HSE06 on r²SCAN+rVV10 geometries gives 2H-stacked MoSe2 (P63/mmc) in which ruthenium substitutes for 4.17% of the molybdenum atoms (impurity density 6.7×10²⁰ cm⁻³) (bulk vdW solid, neutral dopant array, undoped-host lattice parameters from r2SCAN+rVV10, site point group mm2, SOC off) (remark: not checked against measurements; another form is close in energy, and other methods may prefer it; the conduction band edge is ill-defined) a change in energy on doping of the fourth-lowest level of the split conduction band edge of 0.084 eV, a spectral weight, fourth-lowest split CBM level of 8 %, a shift on doping of the fifth-lowest level into which the conduction band edge splits of 0.289 eV and a spectral weight of the fifth-lowest level into which the conduction band edge splits of 7 %.